Simulation summary

HF₂⁻-mediated Si–O bond scission in the SiO₂ model cluster Si(OSiH₃)₂F-OSiH₃ in water, 3 additional explicit H₂O, etchant at 1 mol L⁻¹, associative reaction path | DLPNO-CCSD(T)/CBS//B3LYP-D4 plus ωB97M-V/SMD solvation (remark: this method missed its lab check; B3LYP-D4 and ωB97M-V disagree, so the saddle may be misplaced) | Gibbs free energy barrier at 25 °C (largest rise from the reactants or any preceding minimum): 61.5 kJ/mol | per-bond log10 TST rate (rate in s⁻¹) for 1 M etchant at T = 25 °C: 2.0
W (Im-3m), I on W's site | RPBE + defect scattering theory (remark: spin-orbit coupling would change it) | dilute-limit defect resistivity per at.%: 8.82 μΩ cm per at.%
hydroxyl-covered monoclinic ZrO₂(1̄11) with a bridging OH density of 4.5 × 10¹⁴ cm⁻², surface Zr atom (bonded to 7 O, and to N of the adsorbate; 1.1 Å below the adsorbate-free surface's top heavy atom) beside the adsorbed product of the step O-H* + O-Hf(C5H5)(NMe2)2* → (O)2Hf(C5H5)(NMe2)* + HNMe2 (earlier: HfCp(NMe2)3 binds at O-H and loses NMe2 as HNMe2), coverage 0.75 × 10¹⁴ cm⁻² | r²SCAN ΔSCF on r²SCAN+rVV10 geometries (remark: its lab check passed, but had no case like this; the product may have lower forms; less sure for a transition metal in a compound) | Zr 3d5/2 BE shift from the substrate signal: 0.24 eV | initial-state Zr 3d5/2 chemical shift referenced to the substrate signal: 0.35 eV | final-state term of ΔEB(Zr 3d5/2) relative to the substrate peak: -0.11 eV
ligand-exchange pathway from Nb(CH₃)₃Cl₂ + SiH₂Cl₂ to Nb(CH₃)₂Cl₃ + SiH₂ClCH₃ in the gas phase | CCSD(T)//ωB97X-D3(BJ) (remark: not checked against measurements) | 298 K reaction enthalpy: -64.6 kJ/mol
formation of MoOCl₂* and NH₃* from MoO(NH₃)Cl₂* on the Mo/N-terminated (001) facet of β-phase Mo₂N | harmonic transition-state theory on RPBE//rev-vdW-DF2 | log10 of the forward rate coefficient in s⁻¹ at 200 °C: 4.6 | log10 of the forward rate coefficient in s⁻¹ at 300 °C: 5.9 | log10 of the forward rate coefficient in s⁻¹ at 400 °C: 6.8
amorphous porous organosilicate (SiCOH) with a 2:3 molar ratio of methyl groups to silicon (Si₂₇C₁₈O₄₅H₅₄ structural model), one H2O molecule, single-cell bottleneck, center-to-nearest-atom distance 2.4 Å in the pristine glass, closest gas–glass approach 2.32 Å between H and H | r²SCAN on r²SCAN+rVV10 geometries (remark: the same calculation in r2SCAN+rVV10 missed its lab check on average over such films; the glass is a bond-switching model; one of the path's saddles is unconfirmed, so the barrier may be too low; a lower path may be missing) | gas permeation barrier, taken as the maximum insertion energy along the easiest path through the glass with respect to the free gas: -0.11 eV | diffusion energy barrier ΔE_diff (top of the easiest pathway through the glass, with the lowest-energy site as zero): 0.27 eV
OH-terminated amorphous HfO₂ (6.7 OH nm⁻²), reaction [C6H5S]* + Hf(NMe2)4 → NMe2* + [C6H5S]Hf(NMe2)3 (Hf(NMe2)4 = tetrakis(dimethylamido)hafnium) at a full inhibitor layer of benzenethiol (bound by PhSH + OH* → C6H5S* + H2O; 4.2 per nm²), less one molecule per cell,, lateral cell area: 1.19 nm² | optB88-vdW//r²SCAN+rVV10 (remark: not checked against measurements; from a constrained structure, not a true saddle; one patch of a glass that a learned potential made; the true top may be higher) | TS energy relative to separated reactants: -0.91 eV | activation barrier from the adsorbed state: 0.24 eV
the reaction MoO2(C2H5)F* + H* → MoO2F* + C2H6* on Mo(110) | r²SCAN+rVV10//rev-vdW-DF2 (remark: this method puts whole depositions too far uphill) | energy change of the surface reaction, each species adsorbed on its own: 0.36 eV